Simulation summary

Rh7Ag [Fm-3m], +2.4% biaxial strain in the (001) plane, other dimensions held
functional: r²SCAN+rVV10
density of states within about 0.2 eV of the Fermi energy: 1.543 states/eV per atom
strain energy: 26.80 meV atom⁻¹
avg. in-plane stress (+ = tension): 12.07 GPa